First-principles data

At the r²SCAN level, BaCaWO<sub>3</sub>F<sub>4</sub> (space group Cc) (remark: doubtful: it includes the strain energy of another functional's geometry) shows a ΔE<sub>mix</sub> vs. Cc Ba<sub>2</sub>WO<sub>3</sub>F<sub>4</sub> and Cc Ca<sub>2</sub>WO<sub>3</sub>F<sub>4</sub> of -16.53 meV per atom. According to r²SCAN, BaCa<sub>3</sub>W<sub>2</sub>O<sub>6</sub>F<sub>8</sub> (space group P1) (remark: doubtful: it includes the strain energy of another functional's geometry) has a ΔE<sub>mix</sub> vs. Cc Ba<sub>2</sub>WO<sub>3</sub>F<sub>4</sub> and Cc Ca<sub>2</sub>WO<sub>3</sub>F<sub>4</sub> of -19.03 meV per atom.